Calculated properties

Within r2SCAN meta-GGA, the (101) tetragonal W-Co compound W2Co surface (I4/mcm) (5.5 Å thick film) is found to have an E_vac − EF of 4.71 eV.
the (11-20) rhombohedral Ir-Pt compound Ir3Pt surface (R-3m) (6.8 Å thick film) was studied in DFT (PBEsol), where its E_vac − EF equals 5.04 eV.
Within r2SCAN meta-GGA, the (001) orthorhombic La-In compound La2In surface (Pnma) (14.6 Å thick film) is found to have an E_vac − EF of 3.20 eV.
the (11-20) rhombohedral hafnium zinc carbide Hf2ZnC surface (R-3m) (9.7 Å thick film) was studied in SG4, where its E_vac − EF equals 3.18 eV.
Within DFT-LDA, the (110) cubic Mg-Zr-Pt-Ag compound MgZrPtAg surface (F-43m) (9.3 Å thick film) is found to have an E_vac − EF of 3.92 eV.
the (010) monoclinic lead tin selenide PbSn5Se6 surface (C2/m) (19.0 Å thick film) was studied in DFT (PBEsol) (remark: doubtful), where its E_vac − EF equals 4.40 eV.
Within DFT-LDA, a two-dimensional (2D) nanosheet of orthorhombic MoTaS3Se (Pmc2_1) (2-layer slab) (remark: doubtful) is found to have an E_vac − EF of 6.18 eV.
Within r2SCAN meta-GGA, the (100) tetragonal yttrium platinum gallium germanide YPt2GaGe surface (P4/nmm) (8.3 Å thick film) is found to have an E_vac − EF of 4.25 eV.
Within DFT-LDA, the (110) surface of Ti4Ga5Sn (P4/m) (17.9 Å film) is found to have an E_vac − EF of 3.80 eV.
Within r2SCAN meta-GGA, the (010) surface of NbRu4CuAl4 (Amm2) (8.4 Å film) is found to have an E_vac − EF of 4.79 eV.
Within HISS, the (10-10) hexagonal yttrium aluminum telluride Y6AlTe2 surface (P-62m) (21.3 Å thick film) is found to have an E_vac − EF of 2.99 eV.
Within r2SCAN meta-GGA, the (100) tetragonal Hf-Pt-Ni-Zn compound HfPtNiZn surface (I-4m2) (7.9 Å thick film) is found to have an E_vac − EF of 4.37 eV.
Within EV93, the (100) tetragonal hafnium niobium nitride HfNb4N5 surface (I4/m) (14.1 Å thick film) is found to have an E_vac − EF of 2.64 eV.
Within DFT-LDA, the (100) surface of CaRuCuSi2 (I-4m2) (8.0 Å film) is found to have an E_vac − EF of 4.14 eV.
the (001) tetragonal magnesium iridium germanide MgIrGe surface (P4/nmm) (12.3 Å thick film) was studied in r2SCAN meta-GGA, where its E_vac − EF equals 3.27 eV.
Within r²SCAN+SOC, the (110) tetragonal silver tin selenide AgSn4Se5 surface (I4/m) (19.6 Å thick film) is found to have an E_vac − EF of 4.67 eV.
the (010) orthorhombic niobium cobalt germanide NbCoGe surface (Pnma) (7.4 Å thick film) was studied in r²SCAN+rVV10, where its E_vac − EF equals 4.65 eV.
Within r2SCAN meta-GGA, the (010) orthorhombic Cr-Fe-Rh compound CrFe2Rh3 surface (Cmmm) (11.2 Å thick film) (remark: doubtful) is found to have an E_vac − EF of 4.68 eV.
The (001) surface of YZn2Ge2 (Cmcm) (7.9 Å film) was studied in DFT (PBEsol), where its E_vac − EF equals 3.96 eV.
Within WC, the (100) monoclinic W-Ag compound W5Ag2 surface (C2/m) (9.2 Å thick film) is found to have an E_vac − EF of 4.49 eV.
Within BEEF-vdW, the (100) surface of FeCoPt2 (I4/mmm) (3.8 Å film) is found to have an E_vac − EF of 5.20 eV.
Within r²SCAN+SOC, the (110) cubic Mg-Pt-In compound MgPtIn surface (F-43m) (8.9 Å thick film) is found to have an E_vac − EF of 4.07 eV.
The (010) surface of AgCo2NiF8 (Cmmm) (10.2 Å film) was studied in HSE06 hybrid DFT (remark: not the ground state), where its E_vac − EF equals 7.00 eV.
Within HSE12s, the (10-10) surface of Ti3Ni3Ge2Si (P-62m) (5.3 Å film) is found to have an E_vac − EF of 3.65 eV.
Within DFT (PBEsol), the (100) surface of CoPdP (P4/nmm) (5.3 Å film) is found to have an E_vac − EF of 4.94 eV.
Within DFT-LDA, the (0001) hexagonal Nb-Ni compound NbNi3 surface (P6_3/mmc) (8.5 Å thick film) is found to have an E_vac − EF of 5.10 eV.
Within DFT (PBEsol), the (11-20) surface of Ti4AuAsN2 (P-6m2) (6.1 Å film) is found to have an E_vac − EF of 3.63 eV.
Within HSE06 hybrid DFT, the (111) cubic W-Ir compound WIr3 surface (Pm-3m) (6.7 Å thick film) is found to have an E_vac − EF of 5.42 eV.
the (110) tetragonal Ir-Pt compound Ir4Pt5 surface (I4/mmm) (11.7 Å thick film) was studied in HSE12s, where its E_vac − EF equals 5.80 eV.
Within r²SCAN+D3(BJ), a two-dimensional (2D) nanosheet of rhombohedral zinc metastannate (ZnSnO3) (R3m) (2-layer slab) (remark: doubtful) is found to have an E_vac − EF of 5.32 eV.
Within WC, a (110) surface slab of Ti-Ta-W-Al compound TiTaWAl (approx. thickness 12 Å, Ga instead of the outermost Al) is found to have an E_vac − EF of 4.57 eV.
Within r2SCAN meta-GGA, the (001) TiNiSi-type CoMnGe surface (7.0 Å thick film) (remark: doubtful) is found to have an E_vac − EF of 4.56 eV.